DFT results

1. cubic yttrium(III) oxide, Al–Ge defect pair (Al_Y–Ge_Y), charge 0, spin 1/2, on the Y site with 6 O at a mean 2.28 Å and the Y site with 6 O at a mean 2.28 Å, about C1 symmetry, nucleus: O with 1 Ge at 1.82 Å and 2 Y at 2.25 to 2.32 Å, 1.82 Å from the atom with the most spin: DFT-HSE06 (remark: this charge is never the stable one) ¹⁷O A-tensor eigenvalue of smallest magnitude -29.9 MHz, intermediate-magnitude principal value of the ¹⁷O hyperfine tensor -30.0 MHz, ¹⁷O HFC principal value A_ii (greatest in magnitude) -74.1 MHz, core-polarisation term of the isotropic ¹⁷O HFCC 11.4 MHz
2. uncoated TiN(100) substrate, ordered monolayer of the phosphonic acid C11H23O3P (R-PO(OH)2 → RPO3H* + ½ H2, R = undec-10-enyl), molecules packed at 3.2 per nm², 2 to a cell: rev-vdW-DF2 N_gauche in the tails 0 per cell, avg. no. of bonds to substrate 2 per molecule, mean bonding distance between oxygen in the molecule and titanium in the surface 2.08 Å
3. a 6-atom Ir cluster on bare monoclinic ZrO2(-111), lowest heaped or upright form: r2SCAN+rVV10 (remark: the program warned about an electronic state) minimum Ir–Ir distance within the cluster 2.39 Å, distance to the nearest surface O atom 1.96 Å, sum of the Bader charges of the cluster atoms -0.01 e, Hirshfeld-partitioned net spin moment on the supported cluster 1.9 μ_B, adhesion energy relative to the free cluster frozen in its supported geometry (positive = bound) 9.13 eV
4. hexagonal ZrB2 (zirconium diboride) (space group P6/mmm, No. 191), bound Cl–vacancy pair, with the vacancy on the Zr site,, Cl with 4 B and 2 Zr neighbors, incl. vacancy formation, μ_Cl from HCl with H2 released, μ_Zr from pure Zr: DFT-r2SCAN (remark: not checked against measurements) dissolution energy neglecting zero-point vibrations 10.02 eV, heat of solution with zero-point correction 10.03 eV
5. hydroxylated monoclinic HfO2(-111), with 2.3 terminal OH and 2.3 bridging OH per nm², Cl atom (bonded to In) of intact adsorbed InCl3, coverage 0.76 per nm²: PBEsol ΔSCF on r2SCAN+rVV10 geometries (remark: its lab check passed, but had no case like this) BE(Cl 2p3/2) relative to E_vac of the surface prior to adsorption (single-line experimental calibration) 203.44 eV
6. P21/c Hf0.5Zr0.5O2 with 6.25% of the cations replaced by Sn, ε_xx = ε_yy = 0% referred to the polar phase's (111) plane, this phase's own lowest-energy orientation, one SQS realization, Hf15Zr15Sn2O64: HSE06 on r2SCAN+rVV10 geometries (remark: not checked against measurements; the monoclinic phase is strongly distorted) ΔE relative to the polar Pca2_1 film -3.0 meV per formula unit
7. Si(111) surface with its remaining dangling bonds terminated by H, reaction Si3H8(g) → SiH(SiH3)2* + H* (dissociative adsorption) at two neighbouring top atoms (bare Si and bare Si), lateral cell area of 1.15 nm²: RPBE//r2SCAN+rVV10 (remark: not checked against measurements) pre-reaction adsorption energy, negative when bound 0.15 eV, energy of the product relative to the separated reactants -1.89 eV
8. polar Pca2₁ ZrO2 containing Be on 3.12% of cation sites together with compensating O-site vacancies on 1.56% of O sites, (001)-oriented film at +2% epitaxial strain, biaxial, one Zr31BeO63 special quasirandom structure, uniform switching in which polar layers become spacers and vice versa: r2SCAN+rVV10 saddle-point volume per cation site 35.24 Å3, calculated energy gap (at the transition state) 4.25 eV